Computed values

## ZrCs2Br5I (I4mm, No. 107), under biaxial strain of +0.8% in the (100) plane
r2SCAN results
lattice parameter c: 11.24 Å
ρ: 4.164 g cm⁻³
average nearest-neighbour interatomic distance: 2.953 Å
d_min(I–first shell): 2.900 Å
distance from I to its farthest first-shell neighbor: 2.900 Å
lattice strain Δd/d_0 of the (100) planes: -0.475 %